formula	case	functional	remark	result
a-InGaZnO₄ at a low density of 5.53 g/cm³	O atom (bonded to 2 In, 1 Ga and 1 Zn at 1.91 to 2.31 Å), defect-free, quenched sample 5	LAK on r²SCAN geometries	such values missed their lab check; a learned potential made the glass	quadrupole coupling C_Q of ¹⁷O 1.71 MHz
amorphous 3:1:2 indium-gallium-zinc oxide	O atom (bonded to 3 In; 3.81 Å from the defect) at an O vacancy (charge 0; the missing O was bonded to 3 In; nearest metals In at 1.8 Å, In at 1.8 Å, In at 2.1 Å, Ga at 3.6 Å and Zn at 3.7 Å)	LAK on r²SCAN geometries	such values missed their lab check; a learned potential made the glass	quadrupole coupling C_Q of ¹⁷O 3.47 MHz
amorphous 1:3:2 indium-gallium-zinc oxide	O atom (bonded to 2 In and 1 Ga; 2.99 Å from the defect) at interstitial H (charge -1; as a hydroxyl; nearest metals Ga at 2.4 Å, Ga at 2.5 Å, Ga at 2.5 Å, Ga at 2.7 Å and In at 3.3 Å)	r2SCAN	such values missed their lab check; a learned potential made the glass; it may ionize in a larger cell; metals trap two of the electrons, and in HSE06 such forms are almost never as stable as charge +1; the sign means little, as η is near 1	quadrupole coupling C_Q of ¹⁷O 4.97 MHz; field-gradient asymmetry η 0.93
amorphous 1:1:2 indium-gallium-zinc oxide	O atom (bonded to 4 Zn; 3.92 Å from the defect) at interstitial H (charge -1; as a hydroxyl; nearest metals Zn at 2.5 Å, In at 2.6 Å, Zn at 2.6 Å, Zn at 2.9 Å and Zn at 3.0 Å)	LAK on r²SCAN geometries	such values missed their lab check; a learned potential made the glass; it may ionize in a larger cell; metals trap two of the electrons, and in HSE06 such forms are almost never as stable as charge +1; includes a lasting rearrangement of the glass	quadrupole coupling C_Q of ¹⁷O 2.23 MHz
amorphous In-Zn oxide (In:Zn = 1:2)	O atom (bonded to 1 In and 3 Zn; 3.72 Å from the defect) at an O vacancy (charge +2; the missing O was bonded to 3 In and 1 Zn; nearest metals In at 2.3 Å, Zn at 2.5 Å, In at 2.7 Å, In at 3.2 Å and In at 3.3 Å)	LAK on r²SCAN geometries	such values missed their lab check; a learned potential made the glass; the sign means little, as η is near 1	quadrupole coupling C_Q of ¹⁷O 2.28 MHz
amorphous 10:1:1 indium-gallium-zinc oxide	O atom (bonded to 4 In at 2.21 to 2.30 Å), defect-free, quenched sample 4	r²SCAN with semicore states	such values missed their lab check; a learned potential made the glass; the sign means little, as η is near 1	quadrupole coupling C_Q of ¹⁷O 1.41 MHz
amorphous 5:1:6 indium-gallium-zinc oxide	O atom (bonded to 4 Zn; 3.60 Å from the defect) at interstitial H (charge -1; as a hydroxyl; nearest metals Zn at 2.3 Å, Zn at 2.3 Å, Zn at 2.5 Å, In at 2.6 Å and Ga at 2.7 Å)	LAK on r²SCAN geometries	such values missed their lab check; a learned potential made the glass; it may ionize in a larger cell; metals trap two of the electrons, and in HSE06 such forms are almost never as stable as charge +1; includes a lasting rearrangement of the glass	quadrupole coupling C_Q of ¹⁷O 1.82 MHz
amorphous 1:1:4 indium-gallium-zinc oxide	O atom (bonded to 1 In and 3 Zn; 2.84 Å from the defect) at interstitial H (charge +1; as a hydroxyl; nearest metals Zn at 2.5 Å, Zn at 2.5 Å, In at 2.6 Å, Zn at 2.7 Å and In at 2.7 Å)	HSE06 on r²SCAN geometries	such values missed their lab check; a learned potential made the glass; includes a lasting rearrangement of the glass; the sign means little, as η is near 1	quadrupole coupling C_Q of ¹⁷O -3.00 MHz